Computed values

Crystal  Space group  System  Functional  Result  experimental value
Al₁₀WNb  #149  -  PBE  lattice parameter a 4.951 Å; cell parameter along the c axis 8.982 Å  -
Be2Mn  P63/mmc  -  PBEsol  lattice parameter a 4.126 Å; cell parameter along the c axis 6.719 Å  a = 4.239, c = 6.924 Å (hexagonal)
Ta₂HfC₃  #164  -  PBEsol  lattice parameter a 3.180 Å; cell parameter along the c axis 7.786 Å; ρ_calc 14.04 g/cm3; average nearest-neighbor distance 2.239 Å; shortest interatomic distance 2.229 Å  -
AuBi2  -  (111) film, about 8 Å thick  PBE  lattice parameter a 5.007 Å; average nearest-neighbor distance 3.037 Å; vertical distance between the top and bottom atoms 6.000 Å  -
GeSiO4  C2221  Bi substituting for Ge, 1 in 4  PBEsol  lattice parameter a 7.081 Å; unit cell dimension b 7.248 Å; cell parameter along the c axis 7.356 Å; mean dopant–neighbour distance over the 4 closest atoms 2.106 Å; relative change in volume per atom 7.535 %  -
BC15  -  sheet, far pair  PBEsol  lattice parameter a 9.928 Å; vertical distance between the top and bottom atoms 0.000 Å; closest separation of the B atom pair 3.812 Å  -
ordered Na₀.₅Li₀.₅GeSiN₃  #8  C(N) (next to 2 Ge), 8.33% C  PBE  lattice parameter a 5.609 Å; unit cell dimension b 9.757 Å; cell parameter along the c axis 5.029 Å; mean dopant–neighbour distance over the 2 closest atoms 1.875 Å; relative change in volume per atom 1.333 %  -
Fe3Co  P4/mmm  Pd substituting for Co, 25% Pd  PBE  lattice parameter a 4.087 Å; cell parameter along the c axis 2.862 Å; mean dopant–neighbour distance over the 8 closest atoms 2.565 Å; relative change in volume per atom 3.294 %  -
3C-SiC  #216  -  PBEsol  lattice parameter a 4.364 Å; ρ_calc 3.204 g/cm3; average nearest-neighbor distance 1.890 Å; d_min (non-H atoms only) 1.890 Å  a = 4.358 Å (β), density = 3.2 g/cm³ (β, powder)
Sn₃MgO₄  -  atomically thin sheet  r²SCAN  lattice parameter a 5.400 Å; average nearest-neighbor distance 2.069 Å; vertical distance between the top and bottom atoms 2.281 Å; mean interatomic distance between tin and its 4 nearest neighbouring atoms 2.223 Å  -
ordered NbS₀.₅Se₁.₅  #156  -  PBE+D3(BJ)  lattice parameter a 3.389 Å; cell parameter along the c axis 12.38 Å  -
cubic BAs  -  -  r²SCAN  lattice parameter a 4.787 Å  a = 4.777 Å (cubic, 298 K)